Formula; System; Functional; Remark; Magnitude of the vacuum-level offset between the two faces [eV]
a free-standing (001) film of 4 cation layers cut from monoclinic (P21/c) ZrO2; with 2 H2O taken up on each face per 27 Å² cell; PBEsol on r2SCAN+rVV10 geometries; "not checked against measurements; sensitive to the arrangement of H"; 0.00